Crystal	Space group	Method	Formation energy per atom [eV atom⁻¹]
cubic Ag₂Sb	Fm-3m, cubic	RPA@r2SCAN	0.2